Simulation summary

LaTiIr2Ga in I-4m2, no. 119 | HSE06 (remark: without LO-TO splitting) | highest zone-center phonon frequency 271 cm-1
Lu6TaO12 in R-3 | HSE03 | volume 13 Å³/atom
PtSBr2 in P2_1/m, no. 11, +2% biaxial strain in the (100) plane, other dimensions held | rVV10 | lowest optical phonon at the zone centre (negative if imaginary) 34.15 cm⁻¹
YAlF6 in Fm-3m | HISS | calculated band gap 10.7 eV
HgGeS in P3m1, no. 156, +1.2% biaxial strain in the (0001) plane | HSE06 | calculated smallest direct gap 1.800 eV
LiAuTe in P6_3mc, no. 186 | mBEEF | volume 21 Å³/atom
Hg2Zn3S4Se in R3m, no. 160 | Stillinger-Weber (force field) | elastic constant C44 24.11 GPa | Poisson's ratio (Hill average) 0.349 | longitudinal speed of sound in a polycrystal 4.397 km/s | transverse speed of sound in a polycrystal 2.118 km/s | elastic Debye temperature 251.6 K
zinc blende mercuric sulfide, +2% biaxial strain in the (001) plane | Stillinger-Weber (force field) | energy relative to the unstrained cell 4.874 meV/atom | mean in-plane stress, positive in tension 1.533 GPa